Calculated properties

- Mg4RhNi (P4/mmm), (110) surface, 8.8 Å film: DFT (r2SCAN) (remark: doubtful) mean density of states in a window of roughly ±0.2 eV centred on E_F 0.460 states/eV per atom
- V3Mo (010) (Cmcm), 12.6 Å slab: r²SCAN+SOC mean density of states in a window of roughly ±0.2 eV centred on E_F 1.351 states/eV per atom